Relaxed structures from a DFT study of Ni(CH2CHCH2)Cp adsorbed on Ni-terminated δ-Ni2Si(100) (axes b < a < c) precovered with 3.8 Cl per nm²

They can include metastable forms and reference structures, such as a clean host or a free molecule. Learned potentials proposed many of the starting structures, and made any amorphous part.

A slab (C8Cl4H10Ni49Si24), relaxed in rev-vdW-DF2 with the first 32 atoms held:
95
Lattice="10.2355 0 0 -0.551 10.2207 0 0 0 27.5" pbc="T T F"
Ni 0.311 1.679 6
Ni 7.85 4.234 6
Ni 5.154 6.789 6
Ni 2.457 9.344 6
Ni 4.737 0.949 6.646
Ni 2.041 3.504 6.646
Ni 9.58 6.059 6.646
Ni 6.883 8.614 6.646
Si 9.008 0.055 6.872
Si 6.311 2.61 6.872
Si 3.615 5.165 6.872
Si 0.918 7.72 6.872
Si 2.542 1.332 7.232
Si -0.155 3.887 7.232
Si 7.384 6.443 7.232
Si 4.687 8.998 7.232
Ni 8.507 2.226 7.459
Ni 5.81 4.782 7.459
Ni 3.114 7.337 7.459
Ni 0.417 9.892 7.459
Ni 6.777 0.401 8.104
Ni 4.081 2.956 8.104
Ni 1.384 5.511 8.104
Ni 8.923 8.067 8.104
Ni 0.762 2.154 8.508
Ni 8.3 4.709 8.508
Ni 5.604 7.264 8.508
Ni 2.907 9.819 8.508
Ni 9.268 0.329 9.154
Ni 6.571 2.884 9.154
Ni 3.874 5.439 9.154
Ni 1.178 7.994 9.154
Si 2.29 3.766 9.275
Si 9.842 6.335 9.344
Si 7.133 8.888 9.272
Si 4.99 1.221 9.352
Si 6.067 5.049 9.719
Si 8.741 2.483 9.778
Si 3.365 7.587 9.772
Si 0.662 10.137 9.784
Ni 2.793 1.594 9.919
Ni 0.089 4.156 9.901
Ni 7.635 6.703 9.89
Ni 4.913 9.254 9.919
Ni 7.166 0.862 10.558
Ni 4.587 3.427 10.61
Ni 1.816 6.025 10.625
Ni 9.36 8.492 10.57
Ni 0.372 1.733 11.002
Ni 7.836 4.31 11.028
Ni 2.49 9.329 11.049
Ni 5.153 6.712 11.102
Ni 2.017 3.489 11.496
Ni 6.821 8.569 11.462
Ni 4.687 0.933 11.63
Ni 9.606 6.041 11.624
Si 3.617 5.126 11.918
Si 8.928 0.004 11.957
Si 6.234 2.55 12.065
Si 0.866 7.669 12.101
Ni 8.475 2.223 12.216
Si -0.139 3.905 12.237
Si 7.412 6.388 12.184
Si 2.52 1.312 12.272
Si 4.674 8.999 12.262
Ni 0.34 9.842 12.271
Ni 3.149 7.31 12.495
Ni 5.819 4.745 12.651
Ni 6.826 0.362 12.948
Ni 3.93 3.024 13.009
Ni 8.75 8.112 12.97
Ni 1.521 5.343 13.088
Ni 5.783 7.327 13.574
Cl 1.716 0.475 14.243
Cl 9.253 3.25 14.236
C 5.767 3.6 14.404
H 6.584 2.881 14.502
Cl 1.955 7.192 14.467
Cl 2.361 3.799 14.589
C 8.102 0.083 14.697
C 6.12 4.947 14.734
H 8.672 1.002 14.805
H 4.817 3.225 14.826
C 8.194 8.981 14.757
H 4.126 5.709 14.938
H 7.178 5.117 14.964
C 5.179 5.981 15.038
C 6.162 10.159 14.95
C 7.15 8.051 15.134
C 5.9 8.744 15.198
H 9.207 8.889 15.173
H 6.044 0.724 15.307
H 7.383 7.098 15.602
H 5.011 8.425 15.737
H 5.385 6.551 15.947

A slab (C8Cl4H10Ni49Si24), relaxed in rev-vdW-DF2 with the first 32 atoms held:
95
Lattice="10.2355 0 0 -0.551 10.2207 0 0 0 27.5" pbc="T T F"
Ni 0.311 1.679 6
Ni 7.85 4.234 6
Ni 5.154 6.789 6
Ni 2.457 9.344 6
Ni 4.737 0.949 6.646
Ni 2.041 3.504 6.646
Ni 9.58 6.059 6.646
Ni 6.883 8.614 6.646
Si 9.008 0.055 6.872
Si 6.311 2.61 6.872
Si 3.615 5.165 6.872
Si 0.918 7.72 6.872
Si 2.542 1.332 7.232
Si -0.155 3.887 7.232
Si 7.384 6.443 7.232
Si 4.687 8.998 7.232
Ni 8.507 2.226 7.459
Ni 5.81 4.782 7.459
Ni 3.114 7.337 7.459
Ni 0.417 9.892 7.459
Ni 6.777 0.401 8.104
Ni 4.081 2.956 8.104
Ni 1.384 5.511 8.104
Ni 8.923 8.067 8.104
Ni 0.762 2.154 8.508
Ni 8.3 4.709 8.508
Ni 5.604 7.264 8.508
Ni 2.907 9.819 8.508
Ni 9.268 0.329 9.154
Ni 6.571 2.884 9.154
Ni 3.874 5.439 9.154
Ni 1.178 7.994 9.154
Si 2.292 3.767 9.3
Si 9.836 6.336 9.311
Si 7.136 8.891 9.317
Si 4.989 1.216 9.352
Si 6.07 5.04 9.701
Si 8.739 2.474 9.783
Si 3.357 7.583 9.78
Si 0.649 10.138 9.781
Ni 2.788 1.597 9.919
Ni 0.081 4.152 9.888
Ni 7.637 6.704 9.889
Ni 4.917 9.242 9.956
Ni 7.18 0.841 10.563
Ni 4.559 3.458 10.609
Ni 1.803 5.965 10.584
Ni 9.365 8.504 10.621
Ni 0.383 1.736 11.004
Ni 7.829 4.299 11.043
Ni 2.498 9.418 11.037
Ni 5.224 6.687 11.055
Ni 1.995 3.513 11.535
Ni 6.844 8.568 11.535
Ni 4.69 0.985 11.625
Ni 9.574 6.066 11.559
Si 6.249 2.596 12.022
Si 3.595 5.151 11.958
Si 0.939 7.698 11.987
Si 8.375 10.189 12.053
Ni 8.481 2.193 12.216
Si -0.182 3.899 12.203
Si 7.374 6.398 12.182
Ni 3.165 7.338 12.237
Si 2.521 1.341 12.282
Si 4.668 9.052 12.304
Ni 0.349 9.852 12.304
Ni 5.801 4.767 12.668
Ni 6.779 0.432 12.939
Ni 3.937 3.05 13.023
Ni 1.372 5.508 13.03
Ni 8.765 8.049 13.118
Ni 5.674 7.312 13.567
Cl 9.268 3.234 14.207
Cl 1.745 0.485 14.272
C 5.733 3.617 14.405
H 6.563 2.912 14.499
Cl 2.335 3.99 14.522
Cl -0.033 6.714 14.503
C 7.86 0.181 14.715
H 4.789 3.209 14.82
C 6.058 4.965 14.761
C 8.018 9.111 14.802
H 8.374 1.12 14.903
C 5.917 10.178 14.903
H 7.112 5.149 15.007
H 4.053 5.716 14.976
C 5.106 5.988 15.068
C 7.013 8.123 15.135
C 5.724 8.743 15.149
H 5.746 0.699 15.248
H 9.005 9.085 15.275
H 7.288 7.183 15.607
H 4.859 8.399 15.712
H 5.326 6.564 15.97

A slab (C8Cl4H10Ni49Si24), relaxed in rev-vdW-DF2 with the first 32 atoms held:
95
Lattice="10.2355 0 0 -0.551 10.2207 0 0 0 27.5" pbc="T T F"
Ni 0.311 1.679 6
Ni 7.85 4.234 6
Ni 5.154 6.789 6
Ni 2.457 9.344 6
Ni 4.737 0.949 6.646
Ni 2.041 3.504 6.646
Ni 9.58 6.059 6.646
Ni 6.883 8.614 6.646
Si 9.008 0.055 6.872
Si 6.311 2.61 6.872
Si 3.615 5.165 6.872
Si 0.918 7.72 6.872
Si 2.542 1.332 7.232
Si -0.155 3.887 7.232
Si 7.384 6.443 7.232
Si 4.687 8.998 7.232
Ni 8.507 2.226 7.459
Ni 5.81 4.782 7.459
Ni 3.114 7.337 7.459
Ni 0.417 9.892 7.459
Ni 6.777 0.401 8.104
Ni 4.081 2.956 8.104
Ni 1.384 5.511 8.104
Ni 8.923 8.067 8.104
Ni 0.762 2.154 8.508
Ni 8.3 4.709 8.508
Ni 5.604 7.264 8.508
Ni 2.907 9.819 8.508
Ni 9.268 0.329 9.154
Ni 6.571 2.884 9.154
Ni 3.874 5.439 9.154
Ni 1.178 7.994 9.154
Si 4.994 1.218 9.348
Si 2.291 3.766 9.269
Si 9.841 6.337 9.346
Si 7.133 8.889 9.28
Si 6.068 5.042 9.722
Si 8.739 2.482 9.783
Si 3.359 7.586 9.772
Si 0.657 10.133 9.789
Ni 2.794 1.59 9.911
Ni 0.089 4.158 9.895
Ni 7.635 6.702 9.889
Ni 4.915 9.252 9.922
Ni 7.17 0.863 10.572
Ni 4.593 3.414 10.6
Ni 1.8 6.029 10.627
Ni 9.35 8.49 10.595
Ni 0.366 1.735 11.007
Ni 7.848 4.309 11.027
Ni 2.496 9.335 11.039
Ni 5.156 6.716 11.068
Ni 2.019 3.486 11.486
Ni 6.814 8.57 11.472
Ni 4.705 0.931 11.625
Ni 9.597 6.044 11.626
Si 3.626 5.125 11.889
Si 8.933 0.004 11.974
Si 6.237 2.545 12.088
Si 0.852 7.671 12.127
Ni 8.473 2.219 12.237
Si -0.147 3.898 12.225
Si 7.402 6.412 12.192
Si 2.547 1.322 12.252
Si 4.667 9.005 12.278
Ni 0.359 9.854 12.267
Ni 3.141 7.306 12.462
Ni 5.834 4.75 12.623
Ni 6.837 0.338 12.975
Ni 3.95 3.04 12.996
Ni 8.754 8.125 13.012
Ni 1.517 5.321 13.068
Ni 5.677 7.29 13.548
Cl 1.889 0.472 14.229
Cl 9.261 3.297 14.245
C 5.773 3.71 14.42
Cl 1.858 7.197 14.421
H 6.63 3.044 14.551
Cl 2.345 3.773 14.567
C 8.075 0.176 14.733
C 6.012 5.085 14.748
H 3.961 5.666 14.742
H 4.837 3.275 14.813
C 8.528 9.31 14.757
H 8.348 1.207 14.94
C 6.246 9.833 14.931
C 4.957 6.036 14.982
C 7.846 8.094 14.982
H 9.57 9.488 15.014
H 7.031 5.331 15.067
C 6.4 8.373 15.094
H 5.927 0.143 15.325
H 8.31 7.194 15.389
H 4.964 6.556 15.94
H 5.922 7.987 15.995

A slab (C8Cl4H10Ni49Si24), relaxed in rev-vdW-DF2 with the first 32 atoms held:
95
Lattice="10.2355 0 0 -0.551 10.2207 0 0 0 27.5" pbc="T T F"
Ni 0.311 1.679 6
Ni 7.85 4.234 6
Ni 5.154 6.789 6
Ni 2.457 9.344 6
Ni 4.737 0.949 6.646
Ni 2.041 3.504 6.646
Ni 9.58 6.059 6.646
Ni 6.883 8.614 6.646
Si 9.008 0.055 6.872
Si 6.311 2.61 6.872
Si 3.615 5.165 6.872
Si 0.918 7.72 6.872
Si 2.542 1.332 7.232
Si -0.155 3.887 7.232
Si 7.384 6.443 7.232
Si 4.687 8.998 7.232
Ni 8.507 2.226 7.459
Ni 5.81 4.782 7.459
Ni 3.114 7.337 7.459
Ni 0.417 9.892 7.459
Ni 6.777 0.401 8.104
Ni 4.081 2.956 8.104
Ni 1.384 5.511 8.104
Ni 8.923 8.067 8.104
Ni 0.762 2.154 8.508
Ni 8.3 4.709 8.508
Ni 5.604 7.264 8.508
Ni 2.907 9.819 8.508
Ni 9.268 0.329 9.154
Ni 6.571 2.884 9.154
Ni 3.874 5.439 9.154
Ni 1.178 7.994 9.154
Si 4.996 1.22 9.32
Si 2.292 3.781 9.319
Si 9.837 6.327 9.343
Si 7.138 8.88 9.302
Si 6.054 5.034 9.699
Si 8.738 2.494 9.793
Si 3.359 7.571 9.808
Si 0.66 10.146 9.761
Ni 2.805 1.607 9.902
Ni 0.084 4.153 9.936
Ni 7.612 6.679 9.914
Ni 4.924 9.247 9.895
Ni 9.327 8.451 10.528
Ni 7.185 0.854 10.572
Ni 4.551 3.469 10.63
Ni 1.813 5.977 10.615
Ni 0.38 1.767 11.029
Ni 2.54 9.409 11.006
Ni 7.76 4.289 11.074
Ni 5.155 6.621 11.101
Ni 6.793 8.524 11.502
Ni 4.733 0.949 11.572
Ni 2.067 3.489 11.559
Ni 9.52 6.013 11.599
Si 8.407 10.219 11.917
Si 6.26 2.563 12.069
Si 0.827 7.641 12.107
Ni 0.395 9.856 12.113
Ni 8.483 2.205 12.245
Si 3.586 5.105 12.158
Si 2.511 1.299 12.257
Si -0.093 3.912 12.288
Si 7.358 6.415 12.263
Ni 3.092 7.347 12.325
Si 4.67 9.055 12.25
Ni 5.834 4.739 12.798
Ni 8.868 8.146 12.927
Ni 6.882 0.297 12.98
Ni 4.079 2.939 13.016
Ni 1.407 5.529 13.006
Ni 5.605 7.261 13.62
Cl 9.301 3.198 14.224
Cl 3.442 8.392 14.358
Cl 2.682 1.639 14.475
C 5.619 3.562 14.577
C 8.176 0.132 14.703
H 6.392 2.797 14.693
C 8.742 9.38 14.664
C 6.012 4.903 14.884
H 3.998 5.637 14.932
C 8.204 8.086 14.881
C 6.428 9.649 14.934
H -0.461 9.672 14.868
H 8.336 1.177 14.951
H 4.645 3.275 15.006
Cl 1.292 5.575 15.145
C 5.041 5.927 15.109
C 6.74 8.213 15.051
H 7.056 5.083 15.166
H 8.777 7.24 15.274
H 5.511 10.077 15.343
H 5.14 6.533 16.009
H 6.36 7.748 15.961

A slab (C8Cl4H10Ni49Si24), relaxed in rev-vdW-DF2 with the first 32 atoms held:
95
Lattice="10.2355 0 0 -0.551 10.2207 0 0 0 27.5" pbc="T T F"
Ni 0.311 1.679 6
Ni 7.85 4.234 6
Ni 5.154 6.789 6
Ni 2.457 9.344 6
Ni 4.737 0.949 6.646
Ni 2.041 3.504 6.646
Ni 9.58 6.059 6.646
Ni 6.883 8.614 6.646
Si 9.008 0.055 6.872
Si 6.311 2.61 6.872
Si 3.615 5.165 6.872
Si 0.918 7.72 6.872
Si 2.542 1.332 7.232
Si -0.155 3.887 7.232
Si 7.384 6.443 7.232
Si 4.687 8.998 7.232
Ni 8.507 2.226 7.459
Ni 5.81 4.782 7.459
Ni 3.114 7.337 7.459
Ni 0.417 9.892 7.459
Ni 6.777 0.401 8.104
Ni 4.081 2.956 8.104
Ni 1.384 5.511 8.104
Ni 8.923 8.067 8.104
Ni 0.762 2.154 8.508
Ni 8.3 4.709 8.508
Ni 5.604 7.264 8.508
Ni 2.907 9.819 8.508
Ni 9.268 0.329 9.154
Ni 6.571 2.884 9.154
Ni 3.874 5.439 9.154
Ni 1.178 7.994 9.154
Si 4.991 1.221 9.326
Si 9.838 6.33 9.291
Si 7.137 8.889 9.293
Si 2.296 3.774 9.359
Si 6.063 5.045 9.722
Si 8.752 2.475 9.779
Si 3.364 7.584 9.773
Si 0.649 10.151 9.784
Ni 2.795 1.596 9.921
Ni 0.092 4.161 9.913
Ni 7.631 6.697 9.878
Ni 4.921 9.247 9.908
Ni 7.206 0.816 10.558
Ni 4.525 3.476 10.575
Ni 1.87 5.962 10.635
Ni 9.315 8.54 10.599
Ni 0.421 1.782 10.986
Ni 2.499 9.364 11.022
Ni 7.845 4.28 11.056
Ni 5.085 6.647 11.115
Ni 9.556 6.082 11.521
Ni 6.801 8.521 11.5
Ni 4.695 0.909 11.57
Ni 2.02 3.555 11.654
Si 0.911 7.757 11.843
Si 6.277 2.561 11.925
Si 7.34 6.366 12.149
Si 8.334 10.139 12.096
Ni 8.515 2.163 12.205
Si -0.126 3.933 12.246
Si 3.571 5.103 12.177
Si 4.661 8.974 12.239
Si 2.547 1.398 12.3
Ni 0.338 9.895 12.273
Ni 3.11 7.326 12.504
Ni 5.841 4.727 12.697
Ni 6.74 0.386 12.926
Ni 4.132 2.961 12.945
Ni 1.197 5.744 13.145
Ni 8.729 8.014 13.091
Ni 5.694 7.207 13.572
Cl 1.771 0.505 14.242
Cl 9.405 3.073 14.202
C 5.559 3.436 14.392
H 6.273 2.618 14.515
Cl 9.632 6.34 14.488
Cl 2.386 7.249 14.607
C 7.793 0.134 14.711
H 4.527 3.194 14.791
C 6.074 4.716 14.778
C 7.992 9.084 14.785
H 8.273 1.089 14.911
C 5.858 10.083 14.898
H 7.141 4.771 15.025
H 4.157 5.621 15.037
C 5.231 5.82 15.09
C 7.012 8.07 15.124
C 5.712 8.648 15.149
H 5.655 0.579 15.227
H 8.983 9.078 15.251
H 7.319 7.128 15.571
H 4.835 8.256 15.663
H 5.509 6.401 15.973

A slab (C8Cl4H10Ni49Si24), relaxed in rev-vdW-DF2 with the first 32 atoms held:
95
Lattice="10.2355 0 0 -0.551 10.2207 0 0 0 27.5" pbc="T T F"
Ni 0.311 1.679 6
Ni 7.85 4.234 6
Ni 5.154 6.789 6
Ni 2.457 9.344 6
Ni 4.737 0.949 6.646
Ni 2.041 3.504 6.646
Ni 9.58 6.059 6.646
Ni 6.883 8.614 6.646
Si 9.008 0.055 6.872
Si 6.311 2.61 6.872
Si 3.615 5.165 6.872
Si 0.918 7.72 6.872
Si 2.542 1.332 7.232
Si -0.155 3.887 7.232
Si 7.384 6.443 7.232
Si 4.687 8.998 7.232
Ni 8.507 2.226 7.459
Ni 5.81 4.782 7.459
Ni 3.114 7.337 7.459
Ni 0.417 9.892 7.459
Ni 6.777 0.401 8.104
Ni 4.081 2.956 8.104
Ni 1.384 5.511 8.104
Ni 8.923 8.067 8.104
Ni 0.762 2.154 8.508
Ni 8.3 4.709 8.508
Ni 5.604 7.264 8.508
Ni 2.907 9.819 8.508
Ni 9.268 0.329 9.154
Ni 6.571 2.884 9.154
Ni 3.874 5.439 9.154
Ni 1.178 7.994 9.154
Si 4.989 1.213 9.304
Si 2.303 3.768 9.297
Si 9.831 6.335 9.308
Si 7.133 8.879 9.301
Si 6.068 5.051 9.749
Si 0.671 10.163 9.748
Si 8.757 2.491 9.772
Si 3.352 7.589 9.799
Ni 2.79 1.591 9.923
Ni 0.098 4.153 9.865
Ni 7.631 6.704 9.923
Ni 4.927 9.251 9.91
Ni 7.22 0.87 10.533
Ni 4.538 3.436 10.546
Ni 9.376 8.547 10.546
Ni 1.808 5.957 10.618
Ni 0.312 1.657 11.079
Ni 7.831 4.239 11.079
Ni 5.168 6.761 11.071
Ni 2.427 9.361 11.068
Ni 4.706 0.916 11.546
Ni 2.024 3.471 11.533
Ni 6.853 8.583 11.54
Ni 9.563 6.039 11.553
Si 8.958 0.003 11.94
Si 6.26 2.558 11.944
Si 3.58 5.098 11.965
Si 0.859 7.684 11.955
Si -0.178 3.862 12.126
Si 4.686 8.993 12.238
Si 2.538 1.323 12.262
Si 7.377 6.442 12.258
Ni 8.487 2.21 12.441
Ni 3.089 7.311 12.377
Ni 5.808 4.762 12.514
Ni 0.395 9.886 12.517
Ni 6.767 0.39 12.932
Ni 4.076 2.947 12.946
Ni 8.909 8.067 12.945
Ni 1.331 5.349 13.132
H 0.368 3.183 14.451
Cl 2.553 6.837 14.484
Cl 7.865 1.496 14.554
Cl 5.145 4.052 14.599
Cl -0.272 9.169 14.599
H 8.928 5.292 14.83
C 0.636 4.13 14.926
C 9.887 5.124 15.316
H 2.522 3.511 16.015
C 1.654 4.164 15.973
C 0.162 5.859 16.428
H 7.789 2.94 16.759
C 1.412 5.282 16.809
H 9.86 1.408 16.901
H -0.305 6.735 16.87
Ni -0.149 3.867 16.962
C 8.231 3.473 17.607
H 2.057 5.628 17.613
C -0.069 2.027 17.753
H 7.629 4.283 18.021
H 0.826 1.697 18.284
C 9.23 2.864 18.405
H 9.427 3.227 19.419

A slab (Cl4Ni48Si24), relaxed in rev-vdW-DF2 with the first 32 atoms held:
76
Lattice="10.2355 0 0 -0.551 10.2207 0 0 0 27.5" pbc="T T F"
Ni 0.311 1.679 6
Ni 7.85 4.234 6
Ni 5.154 6.789 6
Ni 2.457 9.344 6
Ni 4.737 0.949 6.646
Ni 2.041 3.504 6.646
Ni 9.58 6.059 6.646
Ni 6.883 8.614 6.646
Si 9.008 0.055 6.872
Si 6.311 2.61 6.872
Si 3.615 5.165 6.872
Si 0.918 7.72 6.872
Si 2.542 1.332 7.232
Si -0.155 3.887 7.232
Si 7.384 6.443 7.232
Si 4.687 8.998 7.232
Ni 8.507 2.226 7.459
Ni 5.81 4.782 7.459
Ni 3.114 7.337 7.459
Ni 0.417 9.892 7.459
Ni 6.777 0.401 8.104
Ni 4.081 2.956 8.104
Ni 1.384 5.511 8.104
Ni 8.923 8.067 8.104
Ni 0.762 2.154 8.508
Ni 8.3 4.709 8.508
Ni 5.604 7.264 8.508
Ni 2.907 9.819 8.508
Ni 9.268 0.329 9.154
Ni 6.571 2.884 9.154
Ni 3.874 5.439 9.154
Ni 1.178 7.994 9.154
Si 2.293 3.762 9.273
Si 4.998 1.214 9.361
Si 9.834 6.333 9.363
Si 7.138 8.892 9.355
Si 8.729 2.466 9.795
Si 6.069 5.022 9.777
Si 3.351 7.594 9.772
Si 0.638 10.139 9.787
Ni 2.773 1.575 9.922
Ni 0.091 4.146 9.895
Ni 7.63 6.698 9.931
Ni 4.93 9.257 9.927
Ni 4.533 3.343 10.546
Ni 7.192 0.882 10.575
Ni 1.808 5.997 10.605
Ni 9.332 8.537 10.554
Ni 0.344 1.751 10.999
Ni 7.98 4.298 11.019
Ni 5.16 6.834 11.032
Ni 2.47 9.352 11.019
Ni 2.015 3.48 11.497
Ni 4.645 0.931 11.62
Ni 9.667 5.987 11.648
Ni 6.837 8.552 11.585
Si 3.66 5.155 11.843
Si 0.865 7.693 12.06
Ni 5.865 4.741 12.168
Si 8.324 10.182 12.189
Si 2.514 1.344 12.295
Ni 8.434 2.182 12.297
Si 6.176 2.502 12.293
Si -0.107 3.848 12.283
Si 7.436 6.396 12.268
Si 4.65 8.988 12.253
Ni 0.329 9.873 12.258
Ni 3.11 7.32 12.398
Ni 6.702 0.329 12.915
Ni 3.979 3.08 12.941
Ni 8.896 8.012 12.888
Ni 1.641 5.275 13.115
Cl 1.763 0.51 14.216
Cl 9.373 3.109 14.236
Cl 2.082 7.144 14.41
Cl 2.754 3.874 14.626
